Computed values

Compound, Case, Theory, Remark, Result
InGaZnO₄ in the amorphous phase, "96 O atoms, quenched structure 6, no defects", HSE06 on r2SCAN geometries, such values missed their lab check; a learned potential made the glass, absolute oxygen-17 quadrupolar coupling C_Q averaged over all oxygen atoms 3.41 MHz; ⟨abs(C_Q)⟩ of ¹⁷O over the 34 sites with 3 metal–O bonds each 4.84 MHz; ⟨abs(C_Q)⟩ of ¹⁷O over the 59 sites with 4 metal–O bonds each 2.67 MHz; ⟨abs(C_Q)⟩ of ¹⁷O over the 3 sites with 5 metal–O bonds each 1.80 MHz
amorphous SiO2 with 4.1 Si-CH3 per nm², "C atom (in a molecule with no bond to the surface; bonded to 2 C and 2 Co) of intact adsorbed dicobalt hexacarbonyl tert-butylacetylene, coverage 0.69 per nm²", r2SCAN ΔSCF on r2SCAN+rVV10 geometries, "its lab check passed, but had no case like this; one small patch, and a learned potential made the glass", C 1s XPS binding energy referred to the vacuum level of the surface before adsorption and calibrated to a single measured peak 289.38 eV